HSE06 gives Cs2PbHgCl6 (Fm-3m) (-3.6% uniaxial strain along [111]) an atomic volume of 33 A^3/atom.

HSE06+D3(BJ) gives triclinic C8H7BrO2 (P-1, #2) (at p = 6 GPa) a conduction-band effective mass of 3.58 m0.